Simulation summary

Q: What does vdW-DF2 give for Sr<sub>2</sub>Pd<sub>2</sub>Zn<sub>3</sub> [C2/m]?
A: The D(E) averaged from about 0.4 eV below to about 0.4 eV above E<sub>F</sub> is 0.436 states/eV per atom.

Q: What does r2SCAN meta-GGA give for the (010) surface of Cu2CdGeS3Se [Cm] (11.7 Å film)?
A: The conduction band minimum below the vacuum level is 4.51 eV.

Q: What does revTPSS give for AuAsTe [Pnma]?
A: The D(E) averaged from about 0.4 eV below to about 0.4 eV above E<sub>F</sub> is 0.298 states/eV per atom.

Task: estimate the DFT (PBEsol) result for a (11-20)-oriented CoAuIn surface [P3m1] (6.7 Å slab).
Answer: net spin moment 0.51 Bohr magnetons per atom

Q: What does PBEsol+D3(BJ) give for As-site S (site 6 of 6) in AlBAs<sub>2</sub> [P1] (1 of 24 replaced)?
A: The total spin moment m<sub>s</sub> of the cell is 0.999 μB and the maximum site-projected spin moment is 0.099 μB.

Q: What does MACE-MPA-0 (machine-learned potential) give for a neutral interstitial O atom in ordered Ba<sub>0.5</sub>Sr<sub>0.5</sub>Zn [P4/mmm] (32-atom supercell, referenced to the pure elements)?
A: The formation enthalpy is -3.90 eV.

Task: estimate the HSE06 hybrid DFT result for the (001) surface of RhCo3Ni2Al6 [C2/m] (6.1 Å film) (remark: doubtful).
Answer: E<sub>vac</sub> − E<sub>F</sub> 4.75 eV

Q: What does HISS give for Si-site Ga (next to 4 Hf and 4 Si) in hafnium disilicide (HfSi<sub>2</sub>) [C2/c] (1 of 20 replaced)?
A: The D(E) averaged from about 0.4 eV below to about 0.4 eV above E<sub>F</sub> is 0.161 states/eV per atom.

Q: What does HSE06 hybrid DFT give for Pt substituting for Cd in stannite Cu2CdSnS4 [I-42m] (1 in 4) (remark: doubtful)?
A: The total spin moment m<sub>s</sub> of the cell is 2 μB.

Task: estimate the HISS+SOC result for a (11-20) film of TlCdInBr6 (about 10 Å thick, with Cl for the outermost Br).
Answer: conduction band minimum below the vacuum level 3.78 eV

Task: estimate the HSE06 hybrid DFT result for the (001) surface of AuCuSeS3 [P21/m] (22.9 Å film).
Answer: computed band gap E<sub>g</sub> 1.25 eV

Q: What does r2SCAN meta-GGA give for Sn-site Ti in IrSn [P-3m1] (1 of 18 replaced)?
A: The a-axis length is 3.983 Å, the c-axis lattice parameter is 5.627 Å, the ⟨d⟩ from the doped site to its 6 NNs is 2.624 Å and the lattice volume change on a per-atom basis is -0.466 %.

Q: What does DFT (PBEsol) give for the (10-10) surface of RhCo [P-3m1] (6.8 Å film)?
A: The D(E) averaged from about 0.2 eV below to about 0.2 eV above E<sub>F</sub> is 1.500 states/eV per atom, the spin polarization P close to the Fermi level is -26.96 % and the maximum site-projected spin moment is 1.860 μB.

Task: estimate the PET-OMAD-S (machine-learned potential) result for Ag<sub>2</sub>Au<sub>6</sub>Al [Immm].
Answer: B<sub>0</sub> 142 GPa

Q: What does r2SCAN meta-GGA give for Ti<sub>4</sub>W<sub>4</sub>C<sub>5</sub> [R3m]?
A: The D(E) averaged from about 0.4 eV below to about 0.4 eV above E<sub>F</sub> is 0.441 states/eV per atom.

Q: What does DFT (PBEsol) give for N-site As in Zr<sub>3</sub>GaN<sub>2</sub> [P6<sub>3</sub>/mmc] (1 of 12 replaced)?
A: The substitutional energy is 3.80 eV.